Computed values

With a dielectric-dependent hybrid + spin-orbit coupling, we obtain for a Sr0.5Pb0.5Hf0.5Sn0.5O3/LaAl0.25Y0.75O3 heterostructure on Sr0.5Pb0.5Hf0.5Sn0.5O3(001) (remark: this method failed a lab check: barrier for electrons) an electron barrier from the first layer into the second of 1.91 eV.
With r²SCAN+rVV10, we obtain for Mo3B2(100) [P4/mbm]/YCuO2(11-22) [P6_3/mmc] a shortest distance across of 2.04 Å and an interface dipole of 0.722 eV.
Calculations on CdS0.5625Se0.25Te0.1875/CdS0.8125Te0.1875 on CdS0.8125Te0.1875(001) with HSE06 + spin-orbit coupling yield an electron barrier from the first layer into the second of 0.0214 eV, a hole barrier from the first layer into the second of 0.0465 eV, a theoretical first layer's gap of 1.47 eV and a theoretical second layer's gap of 1.53 eV.
With r²SCAN+rVV10, we obtain for R-3c Al2O3(0001) on P-1 In4Sn3O12(001) a work of separation of 1.90 J/m², a shortest distance across of 1.77 Å and an interface dipole of 0.466 eV.
Calculations on Bi(0001) on SrHfO3(001) (orthorhombic perovskite structure) with r²SCAN+rVV10 yield a spacing of 2.42 Å.
Calculations on Im-3m Na(100) on Cmc21 Mg2PN3(100) with r²SCAN+rVV10 (remark: this method failed a lab check: work of separation) yield a work of separation of 0.591 J/m².
With r²SCAN+rVV10, we obtain for magnesium aluminate (110) [Fd-3m]/copper niobium selenide (110) [P-43m] a work of separation of 0.981 J/m², a shortest distance across of 1.93 Å and an interface dipole of 0.658 eV.
With r²SCAN+rVV10 with HSE06 band edges, we obtain for PbBi2Te4 on ZrNCl (remark: this method failed a lab check: barrier for holes) a hole barrier from the lower sheet into the upper of -1.85 eV.
With DFT-r2SCAN, we obtain for an amorphous SiO2–HfO2 dielectric stack incorporating a layer of Dy–Mo–O with cation fractions of 75% Dy and 25% Mo (remark: a learned potential made the glass) a threshold shift of -0.325 V, an added thickness of 3.01 Å and an energy per cation from its crystalline oxide of -0.137 eV.
With r²SCAN+rVV10 with HSE06 band edges, we obtain for the CaAgP(10-10) [P-62m]/magnesium chloride (0001) [P-3m1] interface a valence offset (film less substrate) of 6.32 eV and a conduction offset (film less substrate) of -0.541 eV.
With r²SCAN+rVV10, we obtain for carbon(0001) [P6_3/mmc]/titanium(III) oxide (0001) [R-3c] a work of separation of 1.11 J/m², a shortest distance across of 2.24 Å and a contact potential of 0.769 eV.
Calculations on the interface between indium(101) and tetragonal zirconia-type zirconia(101) with r²SCAN+rVV10 (remark: this method failed a lab check: a work of adhesion's change between two substrates) yield a work of separation of 0.530 J/m², a work of adhesion (at most twice the metal's surface energy) of 0.527 J/m² and a contact angle of 88.8 degrees.
With r²SCAN+rVV10, we obtain for RbTbS2(0001) [R-3m]/NaHoS2(0001) [R-3m] a work of separation of 1.20 J/m², a shortest distance across of 3.03 Å and an interface dipole of -1.86 eV.
With r²SCAN+rVV10, we obtain for P4/mbm Ta3B2(110) on P3121 GaPO4(0001) a shortest distance across of 1.97 Å.
Calculations on magnesium(10-10) [P6_3/mmc]/rubidium iodide (100) [Fm-3m] with r²SCAN+rVV10 yield a shortest distance across of 3.06 Å and an interface dipole of 1.20 eV.
Calculations on cadmium germanium arsenide (110) [I-42d]/sodium fluoride (100) [Fm-3m] with r²SCAN+rVV10 yield a work of separation of 0.185 J/m², a shortest distance across of 2.40 Å and an interface dipole of 1.00 eV.
Calculations on P-3m1 Sc2C(01-11) on Pnma YScO3(100) with r²SCAN+rVV10 (remark: this method failed a lab check: work of separation) yield a work of separation of 2.19 J/m².
With r²SCAN+rVV10, we obtain for P63/mcm Ti5Si3(0001) on P63mc InN(0001)A (remark: this method failed a lab check: work of separation) a work of separation of 4.22 J/m².
With r²SCAN with HSE06 band edges, we obtain for the aluminum phosphide (001)–terbium interface (remark: this method failed a lab check: a barrier's change between two contacts on one III–V crystal; this method failed a lab check: a barrier's change between two nitrides or other such compounds on Si or Ge; 4f levels left out) an electron barrier of 0.176 eV and a hole barrier of 2.08 eV.
Calculations on Y3AlO6 (Cmc2_1, no. 36) with DFT-r2SCAN yield a net moment of 0.00 μB per atom.
Calculations on Cmc21 HfGeTe4(010) on Fm-3m MgSe(100) with r²SCAN+rVV10 with HSE06 band edges yield a valence offset (film less substrate) of 0.649 eV and a conduction offset (film less substrate) of -1.24 eV.
Calculations on copper gallium oxide (01-12) [R-3m]/InGaAs2(001) [P-4m2] [zincblende (100)] with r²SCAN+rVV10 yield a work of separation of 0.801 J/m², a shortest distance across of 1.97 Å and an interface dipole of -0.270 eV.
Calculations on strontium orthotitanate (110) [I4/mmm]/CaZn2As2(10-11) [P-3m1] with r²SCAN+rVV10 yield a work of separation of 0.646 J/m², a shortest distance across of 1.98 Å and an interface dipole of -0.809 eV.
With r²SCAN+rVV10, we obtain for germanium monosulfide (100) [Pnma]/RbSmO2(10-11) [R-3m] a work of separation of 0.456 J/m², a shortest distance across of 1.82 Å and an interface dipole of 2.74 eV.